DFT results

According to HISS, a slab model of the (100) surface of CaMgGa₂Al (film thickness ~11 Å) has a work function φ of 3.97 eV.
At the DFT-HSE06 level, the (11-20) surface of Ru4RhNi [P3m1] (6.7 Å film) shows a work function φ of 4.49 eV.
According to r2SCAN+SOC, a SrIrZnSn(112̄0) slab [R3m] (8.8 Å thick layer) has a work function φ of 3.77 eV.
At the r2SCAN+SOC level, a uranium boron carbide(1 0 0) slab [Cmcm] (5.4 Å thick layer) shows a work function φ of 3.54 eV.
At the DFT-HSE06 level, a HfV₆Sn₆(101̄1) slab [P6/mmm] (12.4 Å thick layer) shows a work function φ of 4.38 eV.
According to vdW-DF-C09, a MoRuGe₄(0 1 0) slab [P2₁/m] (7.0 Å thick layer) has a work function φ of 4.52 eV.
According to MS-B86bl, the (010) surface of Mg2Au3Cu [Cmmm] (20.2 Å film) has a work function φ of 4.19 eV.
At the v2-sregTM level, a CaCo₂SiP(1 0 0) slab [I4mm] (5.7 Å thick layer) shows a work function φ of 3.97 eV.
According to HISS, a slab model of the (112̄0) surface of LaTaSi₃ (≈9-Å-thick layer, indices in the ordered crystal's lattice basis) has a work function φ of 4.39 eV.
According to DFT-r2SCAN, the (100) surface of CaCoNiGe2 [I-4m2] (7.9 Å film) has a work function φ of 4.16 eV.
According to DFT (LDA), a VRuGa(1 1 0) slab [I4mm] (10.6 Å thick layer) has a work function φ of 4.94 eV.
At the DFT-HSE06 level, a Nb₃Ir₄Zn(1 1 0) slab [P4/mmm] (10.1 Å thick layer) shows a work function φ of 4.49 eV.